Relaxed structures from a DFT study of these cases:
- the reaction Sn(SCH3)* + F* + CH3SH(g) → Sn(SCH3)2* + HF(g) at a top Sn atom (originally bonded to 5 O and 1 F) on fluorinated rutile SnO2(110), with 9.3 F per nm²
- the reaction Sn(SCH3)2* + 2 F* → Sn vacancy + SnF2(SCH3)2(g) at a top Sn atom (originally bonded to 5 O and 1 F) on fluorinated rutile SnO2(110), with 9.3 F per nm²
- the reaction Sn* + 4 F* → Sn vacancy + SnF4(g) at a top Sn atom (originally bonded to 5 O and 1 F) on fluorinated rutile SnO2(110), with 9.3 F per nm²
- the reaction Sn* + 4 F* + 2 CH3SH(g) → Sn vacancy + SnF2(SCH3)2(g) + 2 HF(g) at a top Sn atom (originally bonded to 5 O and 1 F) on fluorinated rutile SnO2(110), with 9.3 F per nm²
- a top Sn atom (originally bonded to 5 O and 1 F) carrying 1 SCH3 (the surface has 1 F fewer) on fluorinated rutile SnO2(110), with 9.3 F per nm²
- a top Sn atom (originally bonded to 5 O and 1 F) carrying 2 SCH3 (the surface has 2 F fewer) on fluorinated rutile SnO2(110), with 9.3 F per nm²

They can include metastable forms and reference structures, such as a clean host or a free molecule. Learned potentials proposed many of the starting structures, and made any amorphous part.

A slab (C2F22H6O84S2Sn48), relaxed in r2SCAN+rVV10 with the first 78 atoms held:
164
Lattice="11.7086 0 0 4.0184 10.9974 0 0 0 35" pbc="T T F"
F 2.622 1.834 6.001
F 5.241 3.667 6.001
F 7.865 5.499 6.001
F 10.487 7.33 6.001
F 13.108 9.16 6
F 4.019 10.996 6
F 7.162 0.92 6.77
F 9.783 2.751 6.77
F 12.404 4.586 6.769
F 3.317 6.419 6.77
F 5.939 8.251 6.77
F 8.559 10.085 6.769
Sn 11.705 0.003 7.896
Sn 2.618 1.837 7.897
Sn 5.239 3.67 7.898
Sn 7.86 5.502 7.898
Sn 10.481 7.336 7.897
Sn 13.102 9.168 7.897
O 9.626 0.187 8.003
O 4.697 1.655 8.011
O 12.247 2.02 8.004
O 7.318 3.487 8.01
O 3.159 3.853 8.006
O 9.939 5.321 8.011
O 5.781 5.686 8.006
O 12.56 7.154 8.012
O 8.402 7.519 8.005
O 3.473 8.987 8.01
O 11.023 9.352 8.005
O 6.094 10.82 8.011
Sn 5.851 0.004 8.1
Sn 8.472 1.837 8.101
Sn 11.093 3.67 8.098
Sn 13.714 5.503 8.1
Sn 4.627 7.336 8.1
Sn 7.248 9.169 8.099
O 7.161 0.921 9.353
O 9.782 2.755 9.352
O 12.402 4.587 9.352
O 3.316 6.42 9.352
O 5.937 8.254 9.352
O 8.558 10.087 9.352
O 11.704 0.006 9.982
O 2.617 1.838 9.983
O 5.239 3.671 9.983
O 7.86 5.503 9.983
O 10.481 7.336 9.983
O 13.102 9.17 9.983
Sn 1.308 0.92 11.277
Sn 3.929 2.753 11.277
Sn 6.55 4.586 11.278
Sn 9.171 6.419 11.278
Sn 11.792 8.252 11.277
Sn 14.413 10.085 11.277
O 9.217 0.772 11.363
Sn 7.162 0.921 11.416
O 5.106 1.071 11.364
O 11.839 2.604 11.364
Sn 9.783 2.753 11.415
O 7.727 2.903 11.363
O 2.751 4.437 11.364
Sn 12.404 4.586 11.414
O 10.348 4.736 11.364
O 5.373 6.27 11.362
Sn 3.317 6.42 11.415
O 12.969 6.569 11.362
O 7.994 8.103 11.363
Sn 5.938 8.252 11.415
O 3.882 8.402 11.363
O 10.614 9.936 11.362
Sn 8.559 10.085 11.415
O 6.503 10.235 11.362
O 11.706 0.004 12.594
O 2.618 1.837 12.595
O 5.239 3.671 12.595
O 7.86 5.504 12.595
O 10.482 7.336 12.595
O 13.102 9.169 12.594
O 12.4 4.59 13.445
O 3.295 6.451 13.445
O 5.909 8.281 13.442
O 7.157 0.927 13.477
O 9.767 2.751 13.472
O 8.557 10.125 13.45
Sn 11.692 0.016 14.626
Sn 2.611 1.85 14.62
Sn 5.246 3.684 14.642
Sn 7.859 5.513 14.624
O 5.796 5.661 14.63
Sn 10.463 7.345 14.649
O 8.419 7.5 14.615
Sn 13.089 9.18 14.628
O 9.637 0.162 14.674
O 4.672 1.7 14.727
O 12.256 1.989 14.658
O 7.295 3.519 14.68
O 3.191 3.829 14.668
O 9.927 5.355 14.678
O 12.525 7.199 14.725
O 3.437 9.031 14.745
Sn 7.246 9.176 14.738
O 11.044 9.329 14.685
O 6.057 10.864 14.711
Sn 5.863 0.023 14.805
Sn 8.451 1.841 14.81
Sn 11.085 3.671 14.766
Sn 13.709 5.509 14.751
Sn 4.627 7.335 14.764
O 12.438 4.544 16.038
O 3.318 6.404 16.041
O 5.951 8.243 16.038
O 8.576 10.047 16.03
O 9.8 2.708 16.114
O 7.198 0.898 16.171
O 7.86 5.533 16.632
O 11.612 0.087 16.708
O 2.534 1.93 16.668
O 5.276 3.724 16.711
O 10.387 7.406 16.718
O 13.045 9.267 16.714
O 4.924 1.102 17.842
Sn 1.291 0.961 17.932
Sn 3.9 2.814 17.882
O 10.408 4.89 17.881
O 12.943 6.628 17.93
Sn 11.736 8.273 17.935
Sn 14.51 9.932 17.916
O 6.444 10.285 17.911
O 7.71 2.922 18.021
Sn 6.596 4.673 18.008
O 5.354 6.268 18.027
Sn 9.093 6.435 18.034
O 7.989 8.124 18.034
O 3.906 8.367 17.954
O 11.835 2.617 18.13
O 2.761 4.433 18.052
Sn 12.424 4.633 18.118
Sn 3.307 6.406 18.124
Sn 5.962 8.241 18.128
Sn 8.492 10.09 18.086
Sn 9.767 3.024 18.168
O 10.587 9.957 18.156
Sn 6.895 1.041 18.337
S 9.328 0.681 19.069
F 2.617 1.872 19.246
F 5.179 3.693 19.247
O 7.891 5.474 19.265
F 10.495 7.369 19.302
F 13.144 8.921 19.289
F 4.257 10.849 19.29
F 12.397 4.705 20.022
F 3.258 6.499 20.025
F 5.843 8.373 20.023
F 8.425 10.164 19.993
F 9.807 3.289 20.084
S 6.297 1.208 20.706
H 7.803 3.173 20.731
C 9.597 0.441 20.855
H 14.278 10.588 20.979
H 10.035 1.369 21.21
H 8.601 0.264 21.261
C 7.031 2.745 21.362
H 6.235 3.471 21.508
H 7.479 2.493 22.323

A slab (C2F22H6O84S2Sn48), relaxed in r2SCAN+rVV10 with the first 78 atoms held:
164
Lattice="11.7086 0 0 4.0184 10.9974 0 0 0 35" pbc="T T F"
F 2.622 1.834 6.001
F 5.241 3.667 6.001
F 7.865 5.499 6.001
F 10.487 7.33 6.001
F 13.108 9.16 6
F 4.019 10.996 6
F 7.162 0.92 6.77
F 9.783 2.751 6.77
F 12.404 4.586 6.769
F 3.317 6.419 6.77
F 5.939 8.251 6.77
F 8.559 10.085 6.769
Sn 11.705 0.003 7.896
Sn 2.618 1.837 7.897
Sn 5.239 3.67 7.898
Sn 7.86 5.502 7.898
Sn 10.481 7.336 7.897
Sn 13.102 9.168 7.897
O 9.626 0.187 8.003
O 4.697 1.655 8.011
O 12.247 2.02 8.004
O 7.318 3.487 8.01
O 3.159 3.853 8.006
O 9.939 5.321 8.011
O 5.781 5.686 8.006
O 12.56 7.154 8.012
O 8.402 7.519 8.005
O 3.473 8.987 8.01
O 11.023 9.352 8.005
O 6.094 10.82 8.011
Sn 5.851 0.004 8.1
Sn 8.472 1.837 8.101
Sn 11.093 3.67 8.098
Sn 13.714 5.503 8.1
Sn 4.627 7.336 8.1
Sn 7.248 9.169 8.099
O 7.161 0.921 9.353
O 9.782 2.755 9.352
O 12.402 4.587 9.352
O 3.316 6.42 9.352
O 5.937 8.254 9.352
O 8.558 10.087 9.352
O 11.704 0.006 9.982
O 2.617 1.838 9.983
O 5.239 3.671 9.983
O 7.86 5.503 9.983
O 10.481 7.336 9.983
O 13.102 9.17 9.983
Sn 1.308 0.92 11.277
Sn 3.929 2.753 11.277
Sn 6.55 4.586 11.278
Sn 9.171 6.419 11.278
Sn 11.792 8.252 11.277
Sn 14.413 10.085 11.277
O 9.217 0.772 11.363
Sn 7.162 0.921 11.416
O 5.106 1.071 11.364
O 11.839 2.604 11.364
Sn 9.783 2.753 11.415
O 7.727 2.903 11.363
O 2.751 4.437 11.364
Sn 12.404 4.586 11.414
O 10.348 4.736 11.364
O 5.373 6.27 11.362
Sn 3.317 6.42 11.415
O 12.969 6.569 11.362
O 7.994 8.103 11.363
Sn 5.938 8.252 11.415
O 3.882 8.402 11.363
O 10.614 9.936 11.362
Sn 8.559 10.085 11.415
O 6.503 10.235 11.362
O 11.706 0.004 12.594
O 2.618 1.837 12.595
O 5.239 3.671 12.595
O 7.86 5.504 12.595
O 10.482 7.336 12.595
O 13.102 9.169 12.594
O 12.401 4.589 13.445
O 3.296 6.451 13.446
O 5.909 8.281 13.442
O 8.557 10.125 13.45
O 7.157 0.928 13.477
O 9.767 2.751 13.472
Sn 11.691 0.016 14.626
Sn 2.611 1.851 14.62
Sn 5.246 3.684 14.642
Sn 7.859 5.513 14.624
O 5.796 5.662 14.631
Sn 10.463 7.346 14.649
O 8.419 7.5 14.616
Sn 13.089 9.18 14.629
O 9.636 0.162 14.674
O 4.672 1.7 14.727
O 12.256 1.989 14.66
O 7.295 3.519 14.68
O 3.191 3.829 14.669
O 9.927 5.356 14.679
O 12.525 7.199 14.725
O 3.437 9.031 14.744
Sn 7.246 9.177 14.738
O 11.045 9.329 14.685
O 6.057 10.864 14.713
Sn 5.863 0.023 14.804
Sn 8.452 1.841 14.81
Sn 11.085 3.672 14.767
Sn 13.709 5.509 14.752
Sn 4.627 7.335 14.764
O 12.438 4.544 16.039
O 3.318 6.404 16.042
O 5.951 8.243 16.038
O 8.577 10.047 16.03
O 9.799 2.708 16.116
O 7.198 0.899 16.169
O 7.861 5.533 16.631
O 11.61 0.086 16.71
O 2.534 1.93 16.668
O 5.276 3.723 16.711
O 10.387 7.407 16.718
O 13.047 9.267 16.716
O 4.923 1.103 17.841
Sn 1.291 0.961 17.929
Sn 3.9 2.814 17.882
O 10.409 4.89 17.883
O 12.944 6.629 17.933
Sn 11.736 8.273 17.935
Sn 14.51 9.93 17.922
O 6.445 10.285 17.909
O 7.71 2.923 18.019
O 2.761 4.433 18.05
Sn 6.595 4.674 18.007
O 5.355 6.269 18.024
Sn 9.094 6.435 18.034
O 7.991 8.124 18.032
O 3.906 8.366 17.958
O 11.835 2.617 18.129
Sn 12.424 4.633 18.119
Sn 3.308 6.406 18.124
Sn 5.963 8.241 18.127
Sn 8.493 10.09 18.086
Sn 9.767 3.024 18.17
O 10.588 9.958 18.157
Sn 6.895 1.043 18.333
S 9.324 0.681 19.069
F 2.616 1.871 19.244
F 5.177 3.695 19.247
O 7.89 5.475 19.264
F 10.495 7.37 19.303
F 13.144 8.922 19.293
F 4.261 10.845 19.289
F 12.401 4.703 20.023
F 3.262 6.491 20.026
F 5.849 8.369 20.023
F 8.426 10.166 19.993
F 9.802 3.293 20.085
S 6.301 1.211 20.703
H 7.747 3.221 20.694
C 9.558 0.435 20.858
H 14.438 10.787 20.992
H 12.647 10.994 21.215
H 9.729 1.431 21.256
C 7.026 2.752 21.357
H 6.215 3.446 21.56
H 7.533 2.499 22.288

A slab (C2F22H6O84S2Sn48), relaxed in r2SCAN+rVV10 with the first 78 atoms held:
164
Lattice="11.7086 0 0 4.0184 10.9974 0 0 0 35" pbc="T T F"
F 2.622 1.834 6.001
F 5.241 3.667 6.001
F 7.865 5.499 6.001
F 10.487 7.33 6.001
F 13.108 9.16 6
F 4.019 10.996 6
F 7.162 0.92 6.77
F 9.783 2.751 6.77
F 12.404 4.586 6.769
F 3.317 6.419 6.77
F 5.939 8.251 6.77
F 8.559 10.085 6.769
Sn 11.705 0.003 7.896
Sn 2.618 1.837 7.897
Sn 5.239 3.67 7.898
Sn 7.86 5.502 7.898
Sn 10.481 7.336 7.897
Sn 13.102 9.168 7.897
O 9.626 0.187 8.003
O 4.697 1.655 8.011
O 12.247 2.02 8.004
O 7.318 3.487 8.01
O 3.159 3.853 8.006
O 9.939 5.321 8.011
O 5.781 5.686 8.006
O 12.56 7.154 8.012
O 8.402 7.519 8.005
O 3.473 8.987 8.01
O 11.023 9.352 8.005
O 6.094 10.82 8.011
Sn 5.851 0.004 8.1
Sn 8.472 1.837 8.101
Sn 11.093 3.67 8.098
Sn 13.714 5.503 8.1
Sn 4.627 7.336 8.1
Sn 7.248 9.169 8.099
O 7.161 0.921 9.353
O 9.782 2.755 9.352
O 12.402 4.587 9.352
O 3.316 6.42 9.352
O 5.937 8.254 9.352
O 8.558 10.087 9.352
O 11.704 0.006 9.982
O 2.617 1.838 9.983
O 5.239 3.671 9.983
O 7.86 5.503 9.983
O 10.481 7.336 9.983
O 13.102 9.17 9.983
Sn 1.308 0.92 11.277
Sn 3.929 2.753 11.277
Sn 6.55 4.586 11.278
Sn 9.171 6.419 11.278
Sn 11.792 8.252 11.277
Sn 14.413 10.085 11.277
O 9.217 0.772 11.363
Sn 7.162 0.921 11.416
O 5.106 1.071 11.364
O 11.839 2.604 11.364
Sn 9.783 2.753 11.415
O 7.727 2.903 11.363
O 2.751 4.437 11.364
Sn 12.404 4.586 11.414
O 10.348 4.736 11.364
O 5.373 6.27 11.362
Sn 3.317 6.42 11.415
O 12.969 6.569 11.362
O 7.994 8.103 11.363
Sn 5.938 8.252 11.415
O 3.882 8.402 11.363
O 10.614 9.936 11.362
Sn 8.559 10.085 11.415
O 6.503 10.235 11.362
O 11.706 0.004 12.594
O 2.618 1.837 12.595
O 5.239 3.671 12.595
O 7.86 5.504 12.595
O 10.482 7.336 12.595
O 13.102 9.169 12.594
O 12.397 4.594 13.445
O 3.292 6.453 13.445
O 5.907 8.285 13.442
O 8.554 10.126 13.449
O 7.157 0.931 13.477
O 9.766 2.754 13.471
Sn 11.69 0.018 14.626
Sn 2.611 1.852 14.619
Sn 5.243 3.688 14.643
Sn 7.856 5.515 14.625
O 5.794 5.663 14.622
Sn 10.462 7.346 14.648
O 8.419 7.503 14.612
Sn 13.089 9.183 14.631
O 9.635 0.164 14.667
O 4.674 1.701 14.731
O 12.256 1.99 14.657
O 7.292 3.519 14.685
O 3.189 3.831 14.662
O 9.925 5.357 14.681
O 12.524 7.202 14.733
O 3.435 9.031 14.746
Sn 7.244 9.178 14.74
O 11.044 9.329 14.681
O 6.057 10.865 14.713
Sn 5.862 0.023 14.796
Sn 8.453 1.844 14.812
Sn 11.084 3.673 14.768
Sn 13.707 5.51 14.753
Sn 4.625 7.335 14.763
O 12.441 4.539 16.041
O 3.319 6.399 16.043
O 5.956 8.231 16.036
O 8.582 10.051 16.029
O 9.801 2.71 16.113
O 7.203 0.881 16.168
O 7.848 5.545 16.631
O 11.604 0.093 16.704
O 2.532 1.943 16.666
O 5.259 3.743 16.712
O 10.38 7.416 16.717
O 13.041 9.287 16.725
Sn 1.286 0.968 17.918
O 4.926 1.118 17.853
Sn 3.894 2.825 17.884
O 10.401 4.895 17.872
O 12.937 6.628 17.923
Sn 11.735 8.274 17.93
O 3.902 8.371 17.94
Sn 14.514 9.942 17.934
O 6.436 10.288 17.866
O 7.69 2.917 17.968
Sn 6.592 4.673 18.016
O 5.347 6.269 18.042
Sn 9.088 6.442 18.031
O 7.991 8.138 18.048
O 11.824 2.619 18.146
O 2.755 4.439 18.075
Sn 12.414 4.633 18.121
Sn 3.301 6.413 18.126
Sn 5.959 8.244 18.125
Sn 8.478 10.108 18.081
Sn 9.742 3.033 18.169
O 10.574 9.955 18.185
Sn 6.898 1.035 18.317
S 9.35 0.697 19.089
F 2.612 1.871 19.24
F 5.205 3.65 19.255
O 7.886 5.486 19.26
F 10.493 7.375 19.303
F 13.139 8.915 19.296
F 4.29 10.832 19.284
F 12.37 4.715 20.025
F 3.229 6.531 20.025
F 5.835 8.389 20.018
F 8.294 10.235 19.98
F 9.709 3.301 20.077
S 6.513 1.388 20.696
C 9.845 0.657 20.844
H 10.776 1.208 20.913
H 11.586 10.178 20.911
H 13.966 10.611 21.129
H 9.039 1.174 21.358
H 9.872 10.165 21.385
C 10.795 10.733 21.417
H 11.101 10.908 22.448

A slab (C2F22H6O84S2Sn48), relaxed in r2SCAN+rVV10 with the first 78 atoms held:
164
Lattice="11.7086 0 0 4.0184 10.9974 0 0 0 35" pbc="T T F"
F 2.622 1.834 6.001
F 5.241 3.667 6.001
F 7.865 5.499 6.001
F 10.487 7.33 6.001
F 13.108 9.16 6
F 4.019 10.996 6
F 7.162 0.92 6.77
F 9.783 2.751 6.77
F 12.404 4.586 6.769
F 3.317 6.419 6.77
F 5.939 8.251 6.77
F 8.559 10.085 6.769
Sn 11.705 0.003 7.896
Sn 2.618 1.837 7.897
Sn 5.239 3.67 7.898
Sn 7.86 5.502 7.898
Sn 10.481 7.336 7.897
Sn 13.102 9.168 7.897
O 9.626 0.187 8.003
O 4.697 1.655 8.011
O 12.247 2.02 8.004
O 7.318 3.487 8.01
O 3.159 3.853 8.006
O 9.939 5.321 8.011
O 5.781 5.686 8.006
O 12.56 7.154 8.012
O 8.402 7.519 8.005
O 3.473 8.987 8.01
O 11.023 9.352 8.005
O 6.094 10.82 8.011
Sn 5.851 0.004 8.1
Sn 8.472 1.837 8.101
Sn 11.093 3.67 8.098
Sn 13.714 5.503 8.1
Sn 4.627 7.336 8.1
Sn 7.248 9.169 8.099
O 7.161 0.921 9.353
O 9.782 2.755 9.352
O 12.402 4.587 9.352
O 3.316 6.42 9.352
O 5.937 8.254 9.352
O 8.558 10.087 9.352
O 11.704 0.006 9.982
O 2.617 1.838 9.983
O 5.239 3.671 9.983
O 7.86 5.503 9.983
O 10.481 7.336 9.983
O 13.102 9.17 9.983
Sn 1.308 0.92 11.277
Sn 3.929 2.753 11.277
Sn 6.55 4.586 11.278
Sn 9.171 6.419 11.278
Sn 11.792 8.252 11.277
Sn 14.413 10.085 11.277
O 9.217 0.772 11.363
Sn 7.162 0.921 11.416
O 5.106 1.071 11.364
O 11.839 2.604 11.364
Sn 9.783 2.753 11.415
O 7.727 2.903 11.363
O 2.751 4.437 11.364
Sn 12.404 4.586 11.414
O 10.348 4.736 11.364
O 5.373 6.27 11.362
Sn 3.317 6.42 11.415
O 12.969 6.569 11.362
O 7.994 8.103 11.363
Sn 5.938 8.252 11.415
O 3.882 8.402 11.363
O 10.614 9.936 11.362
Sn 8.559 10.085 11.415
O 6.503 10.235 11.362
O 11.706 0.004 12.594
O 2.618 1.837 12.595
O 5.239 3.671 12.595
O 7.86 5.504 12.595
O 10.482 7.336 12.595
O 13.102 9.169 12.594
O 12.4 4.588 13.446
O 3.295 6.449 13.445
O 5.911 8.282 13.443
O 7.159 0.93 13.478
O 9.768 2.749 13.473
O 8.555 10.125 13.45
Sn 11.688 0.016 14.627
Sn 2.612 1.848 14.615
Sn 5.247 3.685 14.64
Sn 7.858 5.515 14.625
O 5.795 5.662 14.627
Sn 10.464 7.342 14.648
O 8.42 7.503 14.618
Sn 13.089 9.18 14.631
O 9.633 0.162 14.674
O 4.674 1.7 14.731
O 12.259 1.987 14.664
O 7.295 3.52 14.677
O 3.192 3.828 14.671
O 9.926 5.354 14.676
O 12.526 7.199 14.727
O 3.436 9.03 14.738
Sn 7.245 9.179 14.743
O 11.044 9.326 14.685
O 6.054 10.863 14.714
Sn 5.865 0.02 14.797
Sn 8.452 1.845 14.819
Sn 11.084 3.669 14.77
Sn 13.708 5.508 14.752
Sn 4.626 7.336 14.761
O 12.441 4.541 16.039
O 3.32 6.404 16.04
O 5.949 8.242 16.038
O 8.571 10.07 16.034
O 9.807 2.704 16.119
O 7.187 0.894 16.17
O 7.856 5.535 16.63
O 11.603 0.08 16.711
O 2.546 1.922 16.662
O 5.278 3.722 16.708
O 10.388 7.399 16.714
O 13.049 9.272 16.721
Sn 1.29 0.959 17.913
Sn 3.896 2.825 17.866
O 10.41 4.887 17.883
O 12.944 6.623 17.929
Sn 11.736 8.267 17.929
Sn 14.502 9.936 17.941
O 6.455 10.286 17.905
O 4.916 1.112 17.951
O 7.716 2.91 17.958
Sn 6.605 4.662 18.016
O 5.355 6.261 18.032
Sn 9.094 6.431 18.03
O 7.99 8.12 18.022
O 3.904 8.37 17.957
O 11.834 2.613 18.13
O 2.761 4.437 18.052
Sn 12.422 4.629 18.119
Sn 3.308 6.41 18.123
Sn 5.962 8.237 18.126
O 10.586 9.951 18.125
Sn 8.499 10.08 18.09
Sn 9.758 3.025 18.187
Sn 6.902 1.033 18.332
S 9.354 0.689 19.129
F 2.596 1.887 19.236
F 5.197 3.66 19.245
O 7.895 5.474 19.262
F 10.492 7.372 19.298
F 13.133 8.91 19.295
F 4.298 10.827 19.278
F 12.402 4.693 20.023
F 3.252 6.494 20.025
F 5.853 8.376 20.021
F 8.418 10.13 20.002
F 9.75 3.293 20.095
H 4.314 1.192 20.744
S 6.742 1.251 20.749
C 9.731 0.482 20.909
H 10.795 0.293 20.991
H 13.141 10.647 21.249
H 9.441 1.428 21.353
C 5.081 1.652 21.356
H 4.955 2.726 21.438
H 5.034 1.188 22.341

A slab (C2F22H6O84S2Sn48), relaxed in r2SCAN+rVV10 with the first 78 atoms held:
164
Lattice="11.7086 0 0 4.0184 10.9974 0 0 0 35" pbc="T T F"
F 2.622 1.834 6.001
F 5.241 3.667 6.001
F 7.865 5.499 6.001
F 10.487 7.33 6.001
F 13.108 9.16 6
F 4.019 10.996 6
F 7.162 0.92 6.77
F 9.783 2.751 6.77
F 12.404 4.586 6.769
F 3.317 6.419 6.77
F 5.939 8.251 6.77
F 8.559 10.085 6.769
Sn 11.705 0.003 7.896
Sn 2.618 1.837 7.897
Sn 5.239 3.67 7.898
Sn 7.86 5.502 7.898
Sn 10.481 7.336 7.897
Sn 13.102 9.168 7.897
O 9.626 0.187 8.003
O 4.697 1.655 8.011
O 12.247 2.02 8.004
O 7.318 3.487 8.01
O 3.159 3.853 8.006
O 9.939 5.321 8.011
O 5.781 5.686 8.006
O 12.56 7.154 8.012
O 8.402 7.519 8.005
O 3.473 8.987 8.01
O 11.023 9.352 8.005
O 6.094 10.82 8.011
Sn 5.851 0.004 8.1
Sn 8.472 1.837 8.101
Sn 11.093 3.67 8.098
Sn 13.714 5.503 8.1
Sn 4.627 7.336 8.1
Sn 7.248 9.169 8.099
O 7.161 0.921 9.353
O 9.782 2.755 9.352
O 12.402 4.587 9.352
O 3.316 6.42 9.352
O 5.937 8.254 9.352
O 8.558 10.087 9.352
O 11.704 0.006 9.982
O 2.617 1.838 9.983
O 5.239 3.671 9.983
O 7.86 5.503 9.983
O 10.481 7.336 9.983
O 13.102 9.17 9.983
Sn 1.308 0.92 11.277
Sn 3.929 2.753 11.277
Sn 6.55 4.586 11.278
Sn 9.171 6.419 11.278
Sn 11.792 8.252 11.277
Sn 14.413 10.085 11.277
O 9.217 0.772 11.363
Sn 7.162 0.921 11.416
O 5.106 1.071 11.364
O 11.839 2.604 11.364
Sn 9.783 2.753 11.415
O 7.727 2.903 11.363
O 2.751 4.437 11.364
Sn 12.404 4.586 11.414
O 10.348 4.736 11.364
O 5.373 6.27 11.362
Sn 3.317 6.42 11.415
O 12.969 6.569 11.362
O 7.994 8.103 11.363
Sn 5.938 8.252 11.415
O 3.882 8.402 11.363
O 10.614 9.936 11.362
Sn 8.559 10.085 11.415
O 6.503 10.235 11.362
O 11.706 0.004 12.594
O 2.618 1.837 12.595
O 5.239 3.671 12.595
O 7.86 5.504 12.595
O 10.482 7.336 12.595
O 13.102 9.169 12.594
O 7.148 0.907 13.4
O 9.779 2.719 13.444
O 12.423 4.581 13.453
O 3.326 6.403 13.458
O 5.942 8.267 13.459
O 8.576 10.099 13.481
Sn 2.622 1.837 14.626
Sn 5.259 3.668 14.619
Sn 10.486 7.322 14.63
Sn 4.017 10.986 14.639
O 9.664 0.136 14.707
O 4.661 1.698 14.687
Sn 8.422 1.798 14.74
O 12.273 1.978 14.704
O 7.31 3.544 14.657
Sn 11.092 3.661 14.713
O 3.187 3.822 14.729
O 9.911 5.333 14.661
Sn 7.864 5.508 14.661
O 5.813 5.666 14.709
O 12.553 7.175 14.686
O 8.42 7.485 14.705
O 3.443 9.008 14.707
Sn 13.089 9.167 14.664
O 11.043 9.299 14.687
O 6.075 10.851 14.707
Sn 5.892 0.029 14.814
Sn 2.009 5.5 14.79
Sn 4.632 7.34 14.761
Sn 7.268 9.179 14.771
O 7.164 0.956 16.018
O 9.773 2.733 15.997
O 12.37 4.557 16.075
O 3.33 6.425 16.07
O 5.932 8.287 16.073
O 8.562 10.12 16.117
O 2.645 1.802 16.705
O 5.303 3.678 16.668
O 10.489 7.256 16.657
O 4.026 10.982 16.724
O 7.887 5.482 16.782
O 13.065 9.137 16.764
Sn 3.947 2.807 17.884
Sn 1.34 0.884 17.961
Sn 9.849 2.597 17.965
O 2.772 4.409 18.031
Sn 6.509 4.619 18.013
O 12.987 6.514 18.036
Sn 11.78 8.118 18.01
F 10.641 9.85 17.953
Sn 14.374 10.101 18.001
O 11.89 2.524 18.103
O 5.373 6.268 18.06
Sn 3.315 6.427 18.143
Sn 9.224 6.409 18.059
O 7.993 8.088 18.081
Sn 5.924 8.264 18.141
O 3.845 8.447 18.092
F 7.865 3.07 18.162
Sn 12.398 4.549 18.162
O 10.289 4.578 18.196
Sn 8.588 10.072 18.157
O 6.528 10.262 18.186
O 9.396 0.775 18.402
O 4.934 1.096 18.395
F 2.552 1.902 19.304
O 5.348 3.507 19.279
O 10.495 7.31 19.277
F 13.066 9.128 19.316
F 4.152 10.922 19.33
F 7.811 5.501 19.361
F 12.462 4.453 20.076
F 3.322 6.392 20.059
F 5.951 8.209 20.064
Sn 5.595 1.654 20.312
F 7.502 1.69 20.438
S 9.304 10.096 20.604
H 2.946 3.899 21.092
H 7.018 10.72 21.214
H 4.505 4.665 21.519
H 7.387 9.001 21.491
C 7.763 10.016 21.576
C 3.733 3.974 21.838
S 4.417 2.335 22.261
H 8.033 10.255 22.602
H 3.296 4.322 22.774
